DFT results

When the band of the antisymmetric deformation of CH3 bonded to C (mixed with the scissor of CH2 bonded to two C; 2 modes per cell) at the reacting site after the step O-H* + Si(nPr)Cl3 → O-Si(nPr)Cl2* + HCl on α-cristobalite SiO₂(101) with a single-silanol density of 4.9 nm⁻² (supercell cross-section 1.6 nm²) is calculated with rev-vdW-DF2 (remark: not checked against measurements; the product may have lower forms), the surface-normal component of the infrared intensity per cell is 6.0 km/mol.
When the band of the bend of GeH bonded to Ge and two Si (4 modes per cell) at the reacting site before the step H* + H* → H2(g) (at the two atoms of one dimer (Ge-H and Ge-H)) on (001)-oriented silicon (2×1 surface, bare apart from the active site) (supercell cross-section 2.4 nm²) is calculated with r2SCAN+rVV10 (remark: not checked against measurements; this method's intensities are noisy on Si and Ge, and weak ones by twofold or more), the surface-normal component of the infrared intensity per cell is 0.0 km/mol.
When the band of the Mo-Cl stretch of Cl bonded to Mo and Ru (mixed with the Ru-Cl stretch of Cl bonded to Mo and Ru; one mode per cell) at the reacting site after the step MoO2Cl2 → MoOCl2* + O* on Ru(0001) (clean) (supercell cross-section 1.0 nm²) is calculated with PBEsol (remark: not checked against measurements; the product may have lower forms), the surface-normal component of the infrared intensity per cell is 1.9 km/mol.
We ran PBEsol on the band of the bend of OH bonded to two Ga (the 6th highest in wavenumber of 6 such; 2 modes per cell) on hydroxylated β-Ga₂O₃(010) slab carrying 5.8 bridging and 5.8 terminal OH groups per square nanometer (supercell cross-section 1.4 nm²) (remark: not checked against measurements; rough, from few k-points) and found that its sum of the two in-plane components of the infrared intensity per cell is 600 km/mol.
When the band of the antisymmetric Mo-F stretch of F bonded to Mo (mixed with the bend of OH bonded to two Al; the higher in wavenumber of 2 such; one mode per cell) at the reacting site after the step O-H* + MoF6 → O-MoF5* + HF on α-Al₂O₃(0001) (hydroxylated, bridging OH: 15.3 nm⁻²) (supercell cross-section 1.4 nm²) is calculated with PBEsol (remark: not checked against measurements; the product may have lower forms; less sure, as it couples to atoms that were held; rough, from few k-points), the sum of the two in-plane components of the infrared intensity per cell is 180 km/mol.
We ran r2SCAN+rVV10 on the band of the rock of CH3 bonded to N (the lower in wavenumber of 2 such; 3 modes per cell) at the reacting site after the step O-H* + Hf(NEtMe)4 → O-Hf(NEtMe)3* + HNEtMe on Ge(100)-(2×1) surface made up of H–Ge–Ge–OH dimers with all OH groups on one side of the row (supercell cross-section 1.3 nm²) (remark: not checked against measurements; this method's intensities are noisy on Si and Ge, and weak ones by twofold or more; the product may have lower forms) and found that its surface-normal component of the infrared intensity per cell is 0.2 km/mol.
We ran PBEsol on the band of the C-H stretch of CH3 bonded to N (mixed with the symmetric C-H stretch of CH2 bonded to C and N; the 4th highest in wavenumber of 4 such; 2 modes per cell) at the reacting site after the step N-H* + Hf(NEtMe)4 → N-Hf(NEtMe)3* + HNEtMe on NH₂/NH-terminated β-Si₃N₄(0001) (6.0 NH₂ nm⁻², 6.0 NH nm⁻²) (supercell cross-section 1.5 nm²) (remark: not checked against measurements; the product may have lower forms) and found that its surface-normal component of the infrared intensity per cell is 13 km/mol.
We ran rev-vdW-DF2 on the band of the bend of OH bonded to two Hf (the higher in wavenumber of 2 such; 3 modes per cell) on hydroxylated monoclinic HfO₂(1̄11) slab carrying 2.3 terminal OH groups, 2.3 bridging OH groups and 2.3 H₂O molecules per square nanometer (supercell cross-section 1.3 nm²) (remark: not checked against measurements) and found that its surface-normal component of the infrared intensity per cell is 9.4 km/mol.
When the band of the antisymmetric Si-C stretch of CH3 bonded to Si (mixed with the rock of CH3 bonded to Si; one mode per cell) at the reacting site after the step N-H* + SiMe3(NMe2) → N-SiMe3* + HNMe2 on AlN(101̄0) surface with each top-layer Al capped by one NH₂ and each top-layer N by one H (supercell cross-section 0.9 nm²) is calculated with r2SCAN+rVV10 (remark: not checked against measurements; the product may have lower forms), the surface-normal component of the infrared intensity per cell is 0.6 km/mol.
When the band of the in-plane vibration of H bonded to three Mo (the lower in wavenumber of 2 such; one mode per cell) at the reacting site before the step F* + H* → HF (earlier: HF dissociates at a bond to H) on Mo(110) (clean) (supercell cross-section 1.1 nm²) is calculated with r2SCAN+rVV10 (remark: not checked against measurements), the surface-normal component of the infrared intensity per cell is 0.1 km/mol.
When the band of the O-H stretch of OH bonded to Ga (one mode per cell) at the reacting site after the step H2O(g) → OH* + H* (at two bonded surface atoms (bare Ga and bare N)) on clean GaN(10-10) (supercell cross-section 1.3 nm²) is calculated with rev-vdW-DF2 (remark: not checked against measurements; the product may have lower forms), the surface-normal component of the infrared intensity per cell is 0.9 km/mol.
We ran PBEsol on the band of the bend of AsH bonded to three Al (the higher in wavenumber of 2 such; one mode per cell) at the reacting site after the step AsH2C(CH3)3(g) → AsHC(CH3)3* + H* (at two bonded surface atoms (bare Al and bare As)) on clean AlAs(110) (supercell cross-section 1.4 nm²) (remark: not checked against measurements; the product may have lower forms) and found that its surface-normal component of the infrared intensity per cell is 0.0 km/mol.